Computed values

* bare Cu(111), butylamine adsorbed, 0.88 nm² cell: optB88-vdW//r²SCAN+rVV10 (remark: not checked against measurements) ΔE_ads for the molecularly adsorbed state (negative = stable) -1.09 eV
* bare W(110) slab, reaction HfCl4 → HfCl3* + Cl* at a full inhibitor layer of ethanethiol (bound by EtSH → C2H5S* + ½ H2; 6.1 per nm²), A = 1.48 nm², P = 10 Pa: transition-state theory on r²SCAN+rVV10 (remark: not checked against measurements; an unconfirmed saddle; other bonds change too; the inhibitors move aside, over an unknown barrier; with estimated vibrations) log10 of the gross forward rate per site in s⁻¹ at 250 °C, not corrected for the reverse reaction 4.1
* lone titanium atom on a free-standing one-layer 1T-ZrS2 membrane with one missing S atom in the top face, at the highest point of the minimum-energy path through the sheet: r²SCAN+rVV10 structural deformation energy of the sheet 3.83 eV
* NF3 adsorbed on the Ir(111)(2×2)-O surface with O in fcc hollows at 1/4 ML, non-dissociative adsorption, θ = 0.98 nm⁻²: vdW-DF2 (remark: not checked against measurements; at best metastable, as a reacted form is lower in r2SCAN+rVV10) adsorption energy (negative if bound) -0.22 eV
* amorphous multicomponent oxide with In, Ga and Zn cations in a mole ratio of 1:3:6, O atom (of a hydroxyl; neighbours Zn at 2.04 Å (which has 5 O), Zn at 2.09 Å (4 O), In at 2.15 Å (6 O); H at 1.028 Å; 1.03 Å from the defect) at interstitial H (charge +1; as a hydroxyl; nearest metals Zn at 2.5 Å, Zn at 2.7 Å, In at 2.7 Å, Zn at 2.7 Å and Ga at 2.8 Å), convolved with a 1 eV broadening function, energies calibrated on the observed peak of ZnO: LAK with a full core hole on r²SCAN geometries (remark: not checked against measurements; a learned potential made the glass; includes a lasting rearrangement of the glass) cross-section at the top of the only O K-edge NEXAFS peak 1.65 Mb
* the gas-phase dissociation Hhfac⁺ → hfac + H⁺, parent molecule: hexafluoroacetylacetone (enol), hfac: the neutral radical of the hexafluoroacetylacetonato ligand: ωB97M-V//ωB97X-D3(BJ) (remark: not checked against measurements) energy of dissociation at 0 K 7.45 eV
* gaseous Ti(SiH3)(OMe)3: PBE0-D3(BJ) molecular dipole moment 3.41 D, E(HOMO) -6.60 eV, computed HOMO-LUMO energy gap 5.60 eV, E_ZPE 391.1 kJ/mol, S° at T = 298 K 514 J/(mol K), harmonic wavenumber of the strongest infrared band 1227 cm⁻¹
* Be + N system (two neutral atoms in free space), lowest state found, classical two-body scattering using the repulsive portion of V(R), COM collision energy: scalar-relativistic MP2 (remark: not checked against measurements) transport cross-section σ_tr at E = 100 eV 0.993 Å², transport cross-section σ_tr at E = 300 eV 0.418 Å², transport cross-section σ_tr at E = 1000 eV 0.145 Å², transport cross-section σ_tr at E = 3000 eV 0.0431 Å²
* gaseous Rh(C4H6), name: (butadiene)rhodium: ωB97X-D3(BJ) min. Rh-C distance (centre to ligand) 2.096 angstrom, largest Rh–C separation between centre and ligand 2.214 angstrom
* gas-phase dissociative electron attachment e⁻ + CoCl2(NMe3) → CoCl2⁻ + NMe3: B2GP-PLYP-D3(BJ)//ωB97X-D3(BJ) (remark: not checked against measurements; spin-contaminated) thermochemical threshold E_th(0 K) -1.32 eV
* otherwise clean Si(001)-2×1 at ε∥ = +3.0%, reaction Cl* + H* → HCl(g) (recombinative desorption) at neighbouring atoms of two dimers in one row (Si-Cl and Si-H), 2.51 nm² slab cell: transition-state theory on HSE06-D3(BJ)//r²SCAN+rVV10 (remark: r2SCAN+rVV10 missed its lab check on barriers; a bare dimer is flat rather than buckled in some state; a lower path may exist; on this stretched face a flat dimer may be lower; the products lie above the transition state; the saddle may be that of another motion) log10 of the rate coefficient for crossing the barrier, in s⁻¹, at 400 °C -4.2, log10 of the rate coefficient for crossing the barrier, in s⁻¹, at 600 °C 0.0, log10 of the rate coefficient for crossing the barrier, in s⁻¹, at 800 °C 2.6, log10 of the rate coefficient for crossing the barrier, in s⁻¹, at 1000 °C 4.4
* La2Cu2In in P4/mbm, #127, cell and coordinates from the r²SCAN meta-GGA: LAK + Boltzmann transport with a constant relaxation time (remark: the same calculation in r2SCAN missed its lab check on Hall coefficients for a constant mean free path; the mean Hall coefficient's sign depends on the scattering that is assumed) normal Hall coefficient at 295 K (low field along a, negative for n-type conduction) -1.45 ×10⁻¹⁰ m³/C, initial slope dρ_H/dB of the ordinary Hall resistivity at 295 K for B ∥ c (negative if electron-like) -0.791 ×10⁻¹⁰ m³/C, ordinary ⟨R_H⟩ (295 K, B → 0, orientation average) -1.23 ×10⁻¹⁰ m³/C
* OSiO_ads → SiO_ads + O_ads on silicon-terminated TiSi2(111) with the C54 structure: optB88-vdW//rev-vdW-DF2 (remark: the same calculation in rev-vdW-DF2 missed its lab check; the surface itself rearranges) forward activation barrier from the adsorbed reactant 0.46 eV
* O interstitial in amorphous In-Ga-Zn-O (In:Ga:Zn = 1:1:2), at a site where it rests at charge 0 as a peroxide ion, with O bonded to Zn at 1.96 Å, In at 2.16 Å, and O bonded to Zn at 2.00 Å, Zn at 2.25 Å, Fermi level at the conduction band minimum, against ½O2: DD-PBE0 (remark: a learned potential made the glass; not checked against measurements, and a related check on crystals missed; one site in one model) ΔE_f (charge 0) 0.89 eV, ΔE_f (charge -2) -1.64 eV
* amorphous multicomponent oxide with In, Ga and Zn cations in a mole ratio of 2:1:2, In atom (with a share of the trapped electrons; neighbours O at 2.02, 2.11, 2.12 and 2.19 Å; nearest metal Zn at 2.96 Å; 2.21 Å from the defect) at an O vacancy holding one H (charge -1; as H on metal; the missing O was bonded to 3 In and 1 Ga; nearest metals Ga at 1.6 Å, In at 2.2 Å, In at 2.4 Å, In at 2.5 Å and Ga at 3.4 Å): r²SCAN (remark: such values missed their lab check, which had only other elements; a learned potential made the glass; the structure isn't a minimum in HSE06; it may ionize in a larger cell; metals trap two of the electrons, and in HSE06 such forms are almost never as stable as charge +1; the sign means little, as η is near 1) ¹¹⁵In nuclear quadrupole coupling constant (C_Q) -257 MHz, EFG asymmetry parameter η 0.92
* a-InGaZnO4 (cooling rate 270 K/ps), Ga atom (with a share of the trapped electrons; neighbours O at 1.84, 1.97 and 1.98 Å; nearest metal In at 2.93 Å; 1.61 Å from the defect) at an O vacancy (charge 0; the missing O was bonded to 1 In, 1 Ga and 1 Zn; nearest metals Ga at 1.6 Å, In at 2.4 Å, Zn at 2.5 Å, Zn at 2.8 Å and In at 3.0 Å): HSE06 ΔSCF on r²SCAN geometries (remark: not checked against measurements; a learned potential made the glass; it may ionize in a larger cell) ΔBE(Ga 2p) relative to the Ga mean in the defect-free film -1.01 eV
* gas-phase reaction Si(CH3)2(N(CH3)2)2 + Si(O)(OSiH3)3 → Si(CH2)(CH3)(N(CH3)2)2 + Si(OH)(OSiH3)3, second reactant: a molecular model of a non-bridging oxygen, which is an Si-O radical; surface modeled: silica: transition-state theory with Eckart tunneling on PW6B95-D3(BJ)//ωB97X-D3(BJ) (remark: not checked against measurements; overstated, as the saddle lies below the reactants) log10 of the high-pressure-limit rate constant (cm³ molecule⁻¹ s⁻¹) at 100 °C -13.0, log10 of the high-pressure-limit rate constant (cm³ molecule⁻¹ s⁻¹) at 200 °C -14.1, log10 of the high-pressure-limit rate constant (cm³ molecule⁻¹ s⁻¹) at 300 °C -14.7, log10 of the high-pressure-limit rate constant (cm³ molecule⁻¹ s⁻¹) at 400 °C -15.1
* layer of atomic H on the Ni/Si-terminated NiSi(111) surface, axes b < a < c, 10.4 H atoms/nm²: r²SCAN+rVV10 on rescaled rev-vdW-DF2 geometries (remark: the same calculation in rev-vdW-DF2 missed its lab check on pure metals; metastable, as a structure with two adatoms bonded lies lower) mean adsorption energy per H atom (H taken from gaseous ½ H2, negative if exothermic) -0.30 eV
* aqueous YCl2(H2O)-OY(OH)2(H2O) + HF2⁻ reaction (Y–O cleavage, Y2O3 cluster model), 3 additional explicit waters, etchant concentration 1 mol/L, via initial coordination of the entering group to the metal: ωB97M-V/SMD//B3LYP-D4 (remark: this method missed its lab check; includes the metal's uptake of water; the metal may hold too few waters; forms with a further bridge, which can be much lower, were left out) electronic energy of the third intermediate relative to the separated reactants (with the bond whole and a new group other than water on the metal) -214.2 kJ/mol, electronic energy of TS4 (Y–O bond cleavage) relative to the separated reactants -196.3 kJ/mol, electronic energy change from the isolated reactants to the product complex -216.3 kJ/mol
* a free-standing (110) film of 8 cation layers cut from polar orthorhombic (Pca21) ZrO2, polar axis c, with 3 × (O replaced by 2 F) on each face per 37 Å² cell: r²SCAN+rVV10 (remark: not checked against measurements; it may have no barrier to the lower form; only metastable) relaxation of the metal-layer spacing d_7,8 compared with the bulk crystal (first layer on the side with the higher vacuum energy level) 4.5 %
* amorphous multicomponent oxide with In, Ga and Zn cations in a mole ratio of 3:1:1, In atom (bonded to 5 O at 2.06 to 2.19 Å), defect-free quenched configuration #1: HSE06 on r²SCAN geometries (remark: such values missed their lab check, which had only other elements; a learned potential made the glass; the sign means little, as η is near 1) ¹¹⁵In nuclear quadrupole coupling constant (C_Q) -108 MHz
* COOH on Mo(110) with 5.3 preadsorbed Cl atoms per nm², simulation cell of 1.12 nm² in the surface plane: optB88-vdW//rev-vdW-DF2 (remark: the same calculation in rev-vdW-DF2 missed its lab check on clean surfaces) reaction energy to form it from the gases H2O, CH4 and H2 0.92 eV, adsorption energy relative to that on the clean surface (positive = destabilized) 0.41 eV
* a-Al2O3 (7.2 OH/nm²), reaction [C5H9O2]* + Mo(CO)6 → [C5H9O2]Mo(CO)5* + CO at a full inhibitor layer of pivalic acid (bound by tBuCOOH + OH* → C5H9O2* + H2O; 3.6 per nm²), less one molecule per cell,, lateral cell area: 1.11 nm²: HSE06-D3(BJ)//r²SCAN+rVV10 (remark: not checked against measurements; one patch of a glass that a learned potential made; the slab has a lower form) energy of the transition state with respect to the separated reactants 1.16 eV, energy barrier with respect to the adsorbed state 1.74 eV, E(adsorbed products) − E(separated reactants) 0.67 eV, reaction energy to the fully separated products, referenced to the separated reactants 1.00 eV
* gas-phase MnO2F fragmenting into MnO2 and atomic fluorine: PBE0-D3(BJ)//ωB97X-D3(BJ) (remark: not checked against measurements; a ground state's spin is unsure) 0 K bond dissociation energy 4.20 eV
* gas-phase NiI2 fragmenting into NiI and atomic iodine: B2GP-PLYP-D3(BJ)//ωB97X-D3(BJ) (remark: not checked against measurements) 0 K bond dissociation energy 1.86 eV
* amorphous Al2O3 on an amorphous Si3N4 substrate, Al atom (bonded to 5 O at 1.77 to 1.93 Å; 1.4 Å into the amorphous Al2O3 from the interface) in a stack: PBEsol ΔSCF on HSE06 geometries (remark: atoms' shifts narrowly missed their lab check; one small model of the interface; the frozen core made Al's shifts 12% off in test molecules) Al 2p BE shift (reference: mean peak position inside the amorphous Al2O3 film) -0.65 eV, Al 2p BE shift due to initial-state effects, relative to the average BE inside the a-Al2O3 layer -0.58 eV, screening contribution to the Al 2p binding energy shift relative to the average in the amorphous Al2O3 interior -0.07 eV
* Sn:Hf0.5Zr0.5O2 in the non-polar Pbcn phase, 18.8% Sn on cation sites, 0 GPa, Hf13Zr13Sn6O64 quasirandom supercell, single configuration: r²SCAN (remark: not checked against measurements) min(a_pc, b_pc, c_pc) 4.920 angstrom, pseudocubic lattice parameter b_pc, with a_pc ≤ b_pc ≤ c_pc 5.224 angstrom, maximum pseudocubic lattice parameter 5.726 angstrom
* first TS of Si-N bond scission by the OH⁻ ion in aqueous solution (Si(NHSiH3)(OH)2-NHSiH3 cluster model of silicon nitride), 3 further explicit waters, etchant at 1 mol/L, associative path; at this point: Si-O forms: ωB97M-V/SMD//B3LYP-D4 Si-N WBO (bond to leaving group) 0.76, IAO charge on the central Si atom 1.79 e, leaving N atom charge (IAO) -1.18 e, Wiberg bond index of the forming Si–O bond 0.23
* Zr + Cd system (two neutral atoms in free space), lowest electronic state found, interaction energy divided by the bare nuclear Coulomb repulsion: scalar-relativistic r²SCAN (remark: not checked against measurements) screening function χ at an internuclear separation of 0.3 Å 0.122, screening function χ at an internuclear separation of 0.35 Å 0.0980, screening function χ at an internuclear separation of 0.4 Å 0.0777, screening function χ at an internuclear separation of 0.45 Å 0.0619, screening function χ at an internuclear separation of 0.5 Å 0.0503, screening function χ at an internuclear separation of 0.6 Å 0.0347
* a free-standing (111) film of 5 cation layers cut from monoclinic (P21/c) HfO2, with 2 H2O taken up on each face per 49 Å² cell: r²SCAN+rVV10 (remark: not checked against measurements; sensitive to the arrangement of H; the k-mesh can miss a band edge) bulk-referenced electron affinity (average of the two surfaces) 2.31 eV
* aqueous conversion of [NiF(OH)(H2O)4] (octahedral, triplet) to [NiF(OH)(H2O)3] (square pyramidal, triplet), any H2O consumed or released counted as liquid water: r²SCAN-D4/SMD//B3LYP-D4 with no outer waters (remark: not checked against measurements) change in standard Gibbs free energy at 25 °C 14.3 kJ/mol
* hexagonal close-packed ruthenium, substitutional zinc atom: RPBE (remark: the same calculation in PBEsol missed its lab check) relaxation volume ΔV_rel 0.7 Å3, dE_f/dε for biaxial strain in the (001) plane, tension positive 7 meV/%, slope of defect formation energy vs. axial tensile strain, uniaxial stress in the [100] direction 3 meV/%